DFT results

C2N7O6Rb in No. 2, n-type carriers
functional: r²SCAN + SOC
remark: The electrons are so heavy that they may hop rather than move in bands, which the calculation assumes
300 K Seebeck coefficient when doped to 1e+18 carriers per cubic centimeter: -720 μV K⁻¹
300 K Seebeck coefficient when doped to 1e+19 carriers per cubic centimeter: -522 μV K⁻¹
300 K Seebeck coefficient when doped to 1e+20 carriers per cubic centimeter: -323 μV K⁻¹
300 K Seebeck coefficient when doped to 1e+21 carriers per cubic centimeter: -118 μV K⁻¹

orthorhombic perovskite GaO3Y
functional: DFT (r2SCAN)
mass-specific heat capacity at 300 K: 0.480 J/(g K)